DFT results

compound, symmetry, case, method, remark, result
PtSi, Pnma, "randomly placed Pt vacancies, 12.0 per 100 lattice sites, or 24% of the Pt sites", r2SCAN on PBEsol geometries, "the perfect host distorts too; a cell changed shape, which a film might not allow", rough share of the projected density of states at the Fermi level (on Si) 32 %; rough share of the projected density of states at the Fermi level (on Pt) 68 %
polar o-phase (Pca21) HfO2 (101) film with 8 layers of metal ions and vacuum on both sides, -, "polar c axis, coverage of 1 HF per 36 Å² on each face", PBEsol on r2SCAN+rVV10 geometries, not checked against measurements; includes the effect of the field from its faces' net charge, "excess energy per surface area (mean of both faces, relative to the crystal and free HF at 0 K) 0.726 J/m²; energy relative to the bulk monoclinic (P21/c) phase and free HF at 0 K 266.2 meV per cation; energy change from the bare film (per HF taken up, negative if favorable) -2.825 eV"
c-indium oxide, -, "Mn substitutional on In, charge 0, spin 2, on the In site with 6 O at a mean 2.19 Å, about C2 symmetry, nucleus: In with 6 O at 2.13 to 2.28 Å, 3.77 Å from the atom with the most spin, mean of 2 alike", PBEsol on HSE06 geometries, -, quadrupole coupling eQVzz/h of ¹¹⁵In 173 MHz; net spin on the atom (in its Voronoi cell) 0.005 electrons
a-InGaZnO4 (cooling rate 270 K/ps), -, "Zn atom (neighbours O at 1.82, 1.87 and 1.99 Å; nearest metal Zn at 2.90 Å; 2.66 Å from the defect) at interstitial H (charge +1; as a hydroxyl; nearest metals Zn at 2.3 Å, In at 2.6 Å, Ga at 2.6 Å, Zn at 2.7 Å and In at 3.0 Å)", r2SCAN ΔSCF, "not checked against measurements; a learned potential made the glass; without the cell's charged background, about 0.2 eV higher per unit of positive charge", core-level Zn 2p binding-energy shift (relative to its element's mean in the defect-free film) 0.47 eV
hydroxyl-covered α-Al2O3(0001) surface bearing 15.3 bridging OH groups nm⁻², -, "reaction O-H* + BCl3 → O-BCl2* + HCl (first ligand exchange), surface cell area 1.37 nm²", r2SCAN+rVV10, this method missed its lab check on barriers, activation barrier (from the adsorbed state) 0.35 eV; transition-state energy (relative to the separated reactants) -1.15 eV
bare anatase TiO2(101), -, "ordered monolayer of the phosphonic acid C11H25O4P (R-PO(OH)2 → RPO3H* + H*, R = 11-hydroxyundecyl, H* on a surface anion), 5.17 molecules per nm², 2 per cell", rev-vdW-DF2, "not checked against measurements; protons moved, so the layer isn't quite the equation's product", "reaction energy per molecule (from the uncoated surface and the gas, negative if favourable) -2.86 eV; reaction energy per area (from the uncoated surface and the gas, negative if favourable) -14.8 eV/nm²"
ditantalum nitride, P-3m1, -, hybrid DFT (HSE06), not checked against measurements, ballistic conductance per area (across the (0001) plane) 0.906 ×10¹⁵ S/m²; ballistic conductance per area (across the (10-10) plane) 0.676 ×10¹⁵ S/m²; ballistic conductance per area (across the (11-20) plane) 0.680 ×10¹⁵ S/m²; ballistic conductance per area (across the (10-11) plane) 0.732 ×10¹⁵ S/m²; ballistic conductance per area (mean over all planes) 0.750 ×10¹⁵ S/m²
Hf adatom on Hf(0001), -, -, transition-state theory on PBEsol, "the same calculation in r2SCAN+rVV10 missed its lab check on barriers; only a scale, as the barrier is under 3 kT", rate per path of hopping in the easiest direction (25 °C) 1.2e+11 s⁻¹; rate per path of hopping in the easiest direction (100 °C) 1.8e+11 s⁻¹; rate per path of hopping in the easiest direction (250 °C) 3e+11 s⁻¹; rate per path of hopping in the easiest direction (400 °C) 4e+11 s⁻¹
reaction Ti(N(CH3)2)2* → Ti(N(CH3)2)* + N(CH3)2* on Al-terminated Al3Ti(110), -, -, harmonic transition-state theory on RPBE//rev-vdW-DF2, -, log10 of the forward rate constant in s⁻¹ (200 °C) 1.2; log10 of the forward rate constant in s⁻¹ (300 °C) 3.2; log10 of the forward rate constant in s⁻¹ (400 °C) 4.6
"shorted FeCAP made of (001)-oriented Pca21 Hf0.5Zr0.5O2 and (0001)-oriented, nitrogen-terminated MoN electrodes", -, "t_FE = 8 cation layers, ordered alloy, MoN (NiAs type) strained to match the FE, single domain, abrupt electrode/FE interfaces, P = 0 for cubic fluorite", TASK on r2SCAN+rVV10 geometries, the same calculation in r2SCAN+rVV10 missed its lab check; the electrode is strained by up to 8.1%; an electrode reconstructed; includes any change in the interface's bonding, change in the electron barrier on polarization switching (pointing away from the electrode minus toward it) -0.43 eV
the gas-phase oxidative addition Ir(Me-amd)(CO)2 + HCl → IrH(Me-amd)Cl(CO)2, -, "Me-amd: N,N'-dimethylacetamidinate", PW6B95-D3(BJ)//ωB97X-D3(BJ), the same calculation in ωB97M-V missed its lab check on activation energies, "activation enthalpy at 298 K (from separated reactants, singlet path) 50.3 kJ/mol"
gas-phase reaction MnCp(CO)2(PF3) → MnCp(CO)2 + PF3, -, -, PBE0-D3(BJ), -, Mn-P distance to the leaving ligand in the reactant 2.074 Å; total Wiberg-Mayer bond order to the leaving ligand 0.83; relaxed force constant of the bond that breaks 265 N/m; Bader charge on the leaving ligand in the reactant -0.06 e; electronic dissociation energy to unrelaxed fragments 239 kJ/mol